Calculated properties

1. K2LiAgBr2Cl2 [Pmm2]: PET-OMat-S (machine-learned potential) (remark: without LO-TO splitting) highest-frequency Γ mode without LO–TO splitting 264 cm^-1
2. Sb2S2Se [R3m, #160]: PET-OMAD-S+D3(BJ) (machine-learned potential) (remark: without LO-TO splitting) highest-frequency Γ mode without LO–TO splitting 268 cm^-1
3. CsRb2AsO4 [I-42m]: MACE-MPA-0+D3(BJ) (machine-learned potential) (remark: without LO-TO splitting) highest-frequency Γ mode without LO–TO splitting 750 cm^-1
4. Nb5Rh [C2/m]: MACE-MPA-0 (machine-learned potential) (remark: without LO-TO splitting) highest-frequency Γ mode without LO–TO splitting 223 cm^-1
5. RbLaAs [Imm2, #44]: PET-OMat-S (machine-learned potential) (remark: without LO-TO splitting) highest-frequency Γ mode without LO–TO splitting 158 cm^-1
6. Ba2PrRuO6 [P4/mmm, #123]: MACE-MPA-0 (machine-learned potential) (remark: without LO-TO splitting) highest-frequency Γ mode without LO–TO splitting 733 cm^-1
7. WAu4 [R-3m]: PBEsol (remark: without LO-TO splitting) highest-frequency Γ mode without LO–TO splitting 169 cm^-1
8. InGa4AsPSb3 [P1, #1]: MACE-MPA-0 (machine-learned potential) (remark: without LO-TO splitting) highest-frequency Γ mode without LO–TO splitting 323 cm^-1
9. CdCr2Te4 [Fd-3m, #227]: MACE-MPA-0 (machine-learned potential) (remark: without LO-TO splitting) highest-frequency Γ mode without LO–TO splitting 263 cm^-1
10. Y2Sc2BiSe3 [Cmmm, #65]: HSE06 (remark: without LO-TO splitting) highest-frequency Γ mode without LO–TO splitting 232 cm^-1
11. Rb4AuH3 [Fmmm, #69]: SevenNet-0 (machine-learned potential) (remark: without LO-TO splitting) highest-frequency Γ mode without LO–TO splitting 542 cm^-1
12. BaCaSb [P4/nmm, #129]: r2SCAN (remark: without LO-TO splitting) highest-frequency Γ mode without LO–TO splitting 204 cm^-1
13. Ag2UO4 [I4/mmm, #139]: rVV10+U (remark: without LO-TO splitting) highest-frequency Γ mode without LO–TO splitting 690 cm^-1
14. Cd3Hg3SSe5 [P3m1, #156]: Stillinger-Weber (force field) (remark: without LO-TO splitting) highest-frequency Γ mode without LO–TO splitting 339 cm^-1
15. β-BaCu2S2: PBEsol (remark: without LO-TO splitting) highest-frequency Γ mode without LO–TO splitting 301 cm^-1
16. LiCd2GaTe4 [I-4]: LDA (remark: without LO-TO splitting) highest-frequency Γ mode without LO–TO splitting 371 cm^-1
17. uranium dialuminide [Fd-3m, #227]: PBEsol (remark: without LO-TO splitting) highest-frequency Γ mode without LO–TO splitting 450 cm^-1
18. MgSn2Br6 [C2/m, #12]: rev-vdW-DF2 (remark: without LO-TO splitting) highest-frequency Γ mode without LO–TO splitting 271 cm^-1
19. SrNi2Ga2 [I4/mmm, #139]: PBEsol (remark: without LO-TO splitting) highest-frequency Γ mode without LO–TO splitting 251 cm^-1
20. In2GaAlSb4 [Amm2]: vdW-DF-C09 (remark: without LO-TO splitting) highest-frequency Γ mode without LO–TO splitting 300 cm^-1
21. Mg3Cd2Zn3O8 [Cm, #8]: SevenNet-0 (machine-learned potential) (remark: without LO-TO splitting) highest-frequency Γ mode without LO–TO splitting 573 cm^-1
22. Pt7GeSi6 [P4/mmm]: SevenNet-0 (machine-learned potential) (remark: doubtful: it relaxed to a cell whose proportions differ from the given one's by over 8%; without LO-TO splitting) highest-frequency Γ mode without LO–TO splitting 305 cm^-1
23. HfAuZn4 [P6/mmm, #191]: MACE-MPA-0 (machine-learned potential) (remark: without LO-TO splitting) highest-frequency Γ mode without LO–TO splitting 205 cm^-1
24. C30H32N2O2 [P-1, #2], at 3 GPa: rVV10 (remark: doubtful: the cell isn't fully relaxed; without LO-TO splitting) highest-frequency Γ mode without LO–TO splitting 3131 cm^-1
25. Sr3Fe2O4F2 [I4/mmm]: PET-OMat-S (machine-learned potential) (remark: without LO-TO splitting) highest-frequency Γ mode without LO–TO splitting 759 cm^-1
26. BaAgCl6 [R-3m, #166]: PET-MAD-S 1.6 (machine-learned potential) (remark: without LO-TO splitting) highest-frequency Γ mode without LO–TO splitting 268 cm^-1
27. TaGeSe2 [P63/mmc, #194]: HSE06 (remark: without LO-TO splitting) highest-frequency Γ mode without LO–TO splitting 293 cm^-1
28. Ba3Ti2O7 [Imm2, #44]: MACE-MPA-0 (machine-learned potential) (remark: without LO-TO splitting) highest-frequency Γ mode without LO–TO splitting 625 cm^-1
29. HfFeBC [P4/nmm, #129]: PET-OMat-S (machine-learned potential) (remark: not the ground state; without LO-TO splitting) highest-frequency Γ mode without LO–TO splitting 1056 cm^-1
30. Mg5S3Se2 [Immm]: PBEsol (remark: without LO-TO splitting) highest-frequency Γ mode without LO–TO splitting 333 cm^-1
31. SrCu2GeTe4 [I-42m, #121]: SevenNet-l3i5 (machine-learned potential) (remark: without LO-TO splitting) highest-frequency Γ mode without LO–TO splitting 204 cm^-1
32. UAsSe [I4/mmm, #139]: SevenNet-l3i5 (machine-learned potential) (remark: without LO-TO splitting) highest-frequency Γ mode without LO–TO splitting 168 cm^-1